rutile hafnium(IV) oxide [P42/mnm, #136], (001) in-plane biaxial strain of +1.6% by PBEsol => ε⊥ (normal to the (001) plane) -0.966 %
PbCaV2O6 [P4/mmm, #123] by SevenNet-0 (machine-learned potential) => bulk modulus K 151 GPa
Ga2SeS, two-dimensional crystal by PBEsol (remark: doubtful) => E_vac − E_VBM 5.97 eV
SnPbS2 [P4/mmm, #123], applied [110]–[001] shear of +3% by MACE-MPA-0 (machine-learned potential) (remark: without LO-TO splitting) => highest Γ-point phonon frequency 127 cm-1